First-principles data

We ran PBEsol on HSE06 geometries on a Si dangling bond (backed by three C) with P in place of the Si (charge +1; spin moment 1 μB; 0.8 Å into the 4H-SiC from the interface at the Si face (0001) of 4H-SiC; nearest its centre are P at 0.0 Å, C at 1.8 Å and C at 1.8 Å) in a stack of SiO2 on the polar planes of SiC (4H polytype, model 3) (remark: atoms' shifts narrowly missed their lab check; one small model of the interface) and found that its initial-state C 1s binding-energy shift caused by the defect (mean over 3 atoms 1.8 Å from the defect's centre) is 1.40 eV, its initial-state Si 2p binding-energy shift caused by the defect (mean over 4 atoms 3.0 Å from the defect's centre) is 0.59 eV, its initial-state Si 2p binding-energy shift caused by the defect (mean over 3 atoms 3.1 Å from the defect's centre) is 0.59 eV, its initial-state Si 2p binding-energy shift caused by the defect (one atom 3.2 Å from the defect's centre) is 0.61 eV, its initial-state O 1s binding-energy shift caused by the defect (one atom 3.3 Å from the defect's centre) is 0.48 eV and its initial-state Si 2p binding-energy shift caused by the defect (one atom 3.3 Å from the defect's centre) is 0.62 eV.